First-principles data

Compound	Symmetry	System	experiment	Method	Remark	Result
VIrNiSi3	#160	-	-	DFT-r2SCAN	doubtful: the gap is so narrow that the bands may be inverted	mh* (harmonic average over directions) 2.618 m0
BaSrMg2O8	#5	1 + 1 superlattice	-	DFT (LDA)	-	mh* (harmonic average over directions) 2.071 m0
CaTlSeBr	#160	-	-	MVS	-	mh* (harmonic average over directions) 0.562 m0
Na2SrSeS	P3m1	1 + 1 superlattice	-	DFT-HSE06	-	mh* (harmonic average over directions) 0.901 m0
YS2	Immm	-	-	DFT-r2SCAN	-	mh* (harmonic average over directions) 0.508 m0; median optical transition energy 5.998 eV
ordered Si0.5Ge0.5S2	#82	1 + 1 superlattice	-	MGGAC	-	mh* (harmonic average over directions) 1.290 m0
beta-RbCuC2	-	-	-	DFT (LDA)	doubtful	mh* (harmonic average over directions) 1.087 m0
Ba2CaMgPb2	#26	1 + 1 superlattice	-	DFT-r2SCAN	-	mh* (harmonic average over directions) 0.307 m0
CsRbAgCuTe2	#156	1 + 1 superlattice	-	DFT-r2SCAN	-	mh* (harmonic average over directions) 0.197 m0
Rb2SrCaAs2	#115	-	-	DFT-PBEsol	-	mh* (harmonic average over directions) 0.933 m0; arithmetic mean of the Voigt and Reuss shear moduli 9.33 GPa; aggregate Young's modulus Y (VRH) 24.35 GPa; elastic stiffness coefficient c11 40.63 GPa; elastic stiffness coefficient c12 5.10 GPa; elastic stiffness coefficient c13 15.32 GPa
CsKCAs2	#8	1 + 1 superlattice	-	DFT (LDA)	doubtful	mh* (harmonic average over directions) 1.085 m0
2H-gallium phosphide	-	-	GaP (phase not stated): hole mass = 0.6 m_e (4 K)	HSE03	-	mh* (harmonic average over directions) 0.281 m0